Computed values

crystal, symmetry, functional, r2SCAN gap without SOC [eV]
Na6P4S16Sr3, R3m, r2SCAN, 2.76
La3As2O7Cl, P42/mnm, r2SCAN, 3.57
AuSbSe, Pca2_1, r2SCAN, 0.42
C8H6Cl2LiN2O5, P-1, r2SCAN, 0.90
CoGeV, F-43m, r2SCAN, 0.93
BaTaF7, Pa-3, r2SCAN, 6.54
AgCl2SSb, Cmcm, r2SCAN, 1.05
AlCa2InS5, Cmc2_1, r2SCAN, 2.51
Al2B8Ba4Cl3NaO18, P4_2nm, r2SCAN, 5.29
SrAcScO4, I4mm, r2SCAN, 3.93
C26H24N2O10S2Zn, P-1, r2SCAN, 2.66
(N2H5)2(C2N8), P-1, r2SCAN, 4.50
C19H16N2O2, P-1, r2SCAN, 2.70
C32H36N8O2Tl2, P-1, r2SCAN, 4.60
Br4Cs2Hg, Pnma, r2SCAN, 2.83
Ba2S4Ti, Pnma, r2SCAN, 2.42
CaSr2Te3, P-3m1, r2SCAN, 2.04
C7H16N2O9, P2_12_12, r2SCAN, 3.81
F2OSi, P2_1, r2SCAN, 7.60
Sr3In2P4, C2/c, r2SCAN, 1.51
CClF3, Cmc2_1, r2SCAN, 7.15
Lu4O9Sr3, R3, r2SCAN, 3.81
F6MgNa4, R-3c, r2SCAN, 7.16
Bi2Ge3S6, C2/m, r2SCAN, 0.56